MgO3Ti in P4mm by HSE06 hybrid DFT => computed band gap 4.74 eV; vs experiment: MgO3Ti (geikielite, R-3): band gap 3.7 eV